{"compound": "BaSrPdGa intermetallic", "space_group": "R3m", "method": "HSEsol", "D(E) averaged from about 0.2 eV below to about 0.2 eV above EF [states/eV per atom]": 0.835, "mean Fermi speed [10⁵ m/s]": 3.917}
{"compound": "LaZrPd2Ge2", "space_group": "P-3m1", "method": "DFT-r2SCAN", "ρ [g/cc]": 8.068, "average distance from each atom to its closest neighbor [angstrom]": 2.716, "a-axis length [angstrom]": 4.385, "lattice constant c [angstrom]": 7.271, "avg. NN distance at the Pd site (7 neighbors) [angstrom]": 2.731}